cubic Y2FeAlO6 (#225), pressure: 20 GPa by LDA => density of states within about 0.2 eV of the Fermi level 0.333 states/eV per atom, spin polarisation near the Fermi level -99.83 %, largest spin moment on one atom 0.837 μB
AgFeOSe (R3m) by PBE => density of states within about 0.2 eV of the Fermi level 0.921 states/eV per atom, mean Fermi velocity 2.059 10⁵ m/s, spin polarisation near the Fermi level -43.30 %, largest spin moment on one atom 3.246 μB
MoReS2Se2, freestanding sheet by PBE+SOC => density of states within about 0.2 eV of the Fermi level 0.515 states/eV per atom
Sn2SSeTe2 (P3m1) by LDA => density of states within about 0.2 eV of the Fermi level 0.455 states/eV per atom
tetragonal Mn3Co3Pt2 (#99), (001) plane strained biaxially by +1% by PBE (remark: not the ground state; doubtful) => density of states within about 0.2 eV of the Fermi level 0.888 states/eV per atom, energy relative to the unstrained cell 1.066 meV/atom
antiperovskite Cr3GaN (#221), (001) plane strained biaxially by -3.6% by r2SCAN => density of states within about 0.2 eV of the Fermi level 0.846 states/eV per atom, energy relative to the unstrained cell 57.75 meV/atom, mean in-plane stress, positive in tension -25.40 GPa
tetragonal Pd3In4 (#139) by PBEsol => density of states within about 0.2 eV of the Fermi level 0.258 states/eV per atom
Heusler Rh2CuSn (#225), (001) plane strained biaxially by +2.4% by WC => density of states within about 0.2 eV of the Fermi level 0.393 states/eV per atom, mean Fermi velocity 5.172 10⁵ m/s